First-principles data

gaseous Ru(CO)3(NH3), name: amminetricarbonylruthenium by ωB97X-D3(BJ) → widest angle at ruthenium between Ru–C and Ru–N bonds 174 deg
gaseous Ru(CO)3(NH3)⁻, doublet, anion of: amminetricarbonylruthenium by ωB97X-D3(BJ) → widest angle at ruthenium between Ru–C and Ru–N bonds 149 deg